First-principles data

## AlIn2As3 (No. 36)
HSEsol results
calculated direct band gap: 1.088 eV

## AgGaSTe (I212121)
PBEsol results
cell volume per atom: 25.0 Å³ per atom